{"compound": "barium oxide (100) on a Sm2O2Se(01-11) substrate", "method": "r²SCAN+rVV10", "interface separation energy [J m-2]": 0.820, "minimum interfacial distance [Å]": 2.37, "interface dipole Δ [eV]": -2.82}
{"compound": "bilayer ZrGeTe", "method": "r²SCAN+rVV10", "normal interface stiffness (K_nn) [GPa/nm]": 40.7, "shear stiffness K_s [GPa/nm]": 45.3, "vdW gap between facing atomic planes [Å]": 2.87}
{"compound": "gold(100)/cadmium telluride (100) contact", "method": "r²SCAN+rVV10 with HSE06 band edges", "remark": "this method failed a lab check: a barrier's change between two metals on one substrate", "Schottky barrier height for electrons [eV]": 0.683, "Schottky barrier height for holes [eV]": 0.608, "measured": "Au on CdTe: Schottky barrier for electrons 0.71 eV (n-type), Schottky barrier for holes 0.73 eV (p-type)"}
{"compound": "PdHg(101) on a barium hexafluorotitanate (01-12) substrate", "method": "r²SCAN+rVV10", "minimum interfacial distance [Å]": 2.35, "interface dipole Δ [eV]": 0.262}
{"compound": "MoSeTe/MoSi2N4 bilayer", "method": "r²SCAN+rVV10 with HSE06 band edges", "CBO (top layer − the bottom layer) [eV]": 0.230}
{"compound": "calcium stannate/lead titanate heterostructure, (001) orientation, at the in-plane lattice constant of GdScO3", "method": "a dielectric-dependent hybrid + SOC", "remark": "this method failed a lab check: barrier for electrons", "CBO (second layer − the first layer) [eV]": -0.643}
{"compound": "a-ZrO2 with a hafnium monosilicide metal gate", "method": "r2SCAN", "remark": "a learned potential made the glass; this method failed a lab check: effective work function on HfO₂", "effective work function [eV]": 3.79}
{"compound": "tungsten disulfide (0001) on an AlInN2(010) [wurtzite (10-10)] substrate", "method": "r²SCAN+rVV10", "interface separation energy [J m-2]": 0.649, "minimum interfacial distance [Å]": 2.83, "interface dipole Δ [eV]": -0.321}
{"compound": "tantalum disulfide (0001) on a ruthenium dioxide (101) substrate", "method": "r²SCAN+rVV10", "interface separation energy [J m-2]": 0.423, "minimum interfacial distance [Å]": 2.63, "contact potential across the interface [eV]": 0.787}
{"compound": "platinum(100) on a t-ZrO2(001) substrate, coincidence cell 2", "method": "r²SCAN+rVV10", "minimum interfacial distance [Å]": 2.01, "interface dipole Δ [eV]": 0.539}
{"compound": "bismuth trifluoride (101) on a potassium lutetium sulfide (0001) substrate", "method": "r²SCAN+rVV10", "interface separation energy [J m-2]": 0.757, "minimum interfacial distance [Å]": 2.55, "interface dipole Δ [eV]": 5.24}
{"compound": "TaW3", "space_group": "Fm-3m", "system": "(110) surface", "method": "r2SCAN", "specific surface energy [J m-2]": 3.4}
{"compound": "TeO3 (tellurium(VI) oxide)", "space_group": "Cmcm, #63", "method": "r²SCAN+rVV10", "ΔH_f [eV/atom]": -1.0, "measured": "TeO3 (R-3c): formation enthalpy -348 kJ/mol, or -0.902 eV/atom (298 K)"}
{"compound": "tungsten carbide/cadmium selenide (10-10) Schottky contact", "method": "r2SCAN", "interfacial energy [J m-2]": 2.28}
{"compound": "P63/mmc Ti(10-10) on P-3m1 BaMg2Sb2(10-11)", "method": "r²SCAN+rVV10 with HSE06 band edges", "remark": "this method failed a lab check: a barrier's change between two metals on one substrate", "Schottky barrier height for electrons [eV]": 0.195, "Schottky barrier height for holes [eV]": 0.971}
{"compound": "Ge0.875Sn0.125/Si0.25Ge0.75 heterostructure, (001) orientation, at the in-plane lattice constant of Ge0.9Sn0.1", "method": "HSE06 + SOC", "CBO (second layer − the first layer) [eV]": 0.0591, "VBO (first layer − the second layer) [eV]": 0.191, "calculated band gap E_g of the first layer [eV]": 0.280, "calculated band gap E_g of the second layer [eV]": 0.531}
{"compound": "argon(110) on top of molybdenum trioxide (100)", "method": "r²SCAN+rVV10 with HSE06 band edges", "VBO (film − the substrate) [eV]": -1.45, "CBO (film − the substrate) [eV]": 5.76}
{"compound": "ZrSeS/molybdenum diselenide bilayer", "method": "r²SCAN+rVV10 with HSE06 band edges", "CBO (top layer − the bottom layer) [eV]": -1.02}
{"compound": "Ru(0001) on CaWO4(001) (scheelite structure)", "method": "r²SCAN+rVV10", "remark": "this method failed a lab check: a work of adhesion's change between two substrates", "work of interfacial separation per unit area [J m-2]": 0.960, "interfacial work of adhesion (bounded above by 2γ of the metal) [J m-2]": 0.956, "contact angle [degrees]": 135}
{"compound": "In0.625Ga0.375As/In0.6875Al0.3125As on InP(001)", "method": "HSE06 + SOC", "CBO (second layer − the first layer) [eV]": 0.340, "VBO (first layer − the second layer) [eV]": 0.127, "calculated band gap E_g of the first layer [eV]": 0.536, "calculated band gap E_g of the second layer [eV]": 1.00}
{"compound": "hafnium disulfide (0001) on top of beryllium selenide (110), coincidence cell 2", "method": "r²SCAN+rVV10 with HSE06 band edges", "VBO (film − the substrate) [eV]": -0.331, "CBO (film − the substrate) [eV]": -1.82}
{"compound": "Au(111) on YF3(010) (β-YF3 structure)", "method": "r²SCAN+rVV10 with HSE06 band edges", "Schottky barrier height for electrons [eV]": 4.51}
{"compound": "strontium/In2AsP(001) Schottky contact", "method": "r²SCAN with HSE06 band edges", "remark": "this method failed a lab check: a barrier's change between two contacts on one III–V crystal; this method failed a lab check: a barrier's change between two nitrides or other such compounds on Si or Ge", "Schottky barrier height for electrons [eV]": -0.585, "Schottky barrier height for holes [eV]": 1.34}
{"compound": "lead zirconate (011) on a zinc chloride (100) substrate", "method": "r²SCAN+rVV10", "interface separation energy [J m-2]": 0.924, "minimum interfacial distance [Å]": 1.88, "interface dipole Δ [eV]": -1.17}
{"compound": "P-6m2 MoP(10-10) on P4/nmm BaHI(001)", "method": "r²SCAN+rVV10 with HSE06 band edges", "remark": "this method failed a lab check: a barrier's change between two metals on one substrate", "Schottky barrier height for electrons [eV]": 2.53, "Schottky barrier height for holes [eV]": 0.966}
{"compound": "GaAs0.4375Sb0.5625/In0.25Ga0.75As0.5Sb0.5 heterostructure, (001) orientation, at the in-plane lattice constant of InP", "method": "HSE06 + SOC", "CBO (second layer − the first layer) [eV]": -0.149, "VBO (first layer − the second layer) [eV]": -0.0159, "calculated band gap E_g of the first layer [eV]": 0.693, "calculated band gap E_g of the second layer [eV]": 0.527}
{"compound": "aluminum(111)/cadmium chloride (0001) contact", "method": "r²SCAN+rVV10 with HSE06 band edges", "remark": "this method failed a lab check: a barrier's change between two metals on one substrate", "Schottky barrier height for electrons [eV]": 0.193, "Schottky barrier height for holes [eV]": 4.67}
{"compound": "antimony/cadmium selenide (0001) Schottky contact", "method": "r2SCAN", "interfacial energy [J m-2]": 0.378}
{"compound": "Pm-3m LaB6(111) on P-3m1 La2O3(0001)", "method": "r²SCAN+rVV10", "minimum interfacial distance [Å]": 1.51, "interface dipole Δ [eV]": 1.04}
{"compound": "aluminum fluoride (11−20) (rhombohedral trifluoride type)/ruthenium(0001) interface", "method": "r²SCAN+rVV10", "remark": "this method failed a lab check: a work of adhesion's change between two substrates", "work of interfacial separation per unit area [J m-2]": 0.440, "interfacial work of adhesion (bounded above by 2γ of the metal) [J m-2]": 0.439, "contact angle [degrees]": 150}
{"compound": "R-3c GaF3(01-12) on 4H SiC(11-20)", "method": "r²SCAN+rVV10", "interface separation energy [J m-2]": 2.55, "minimum interfacial distance [Å]": 1.64, "interface dipole Δ [eV]": 3.09}
{"compound": "Pm-3m ScRh3(111) on Fm-3m CaS(100), fit 2", "method": "r²SCAN+rVV10", "remark": "this method failed a lab check: work of separation", "interface separation energy [J m-2]": 1.37}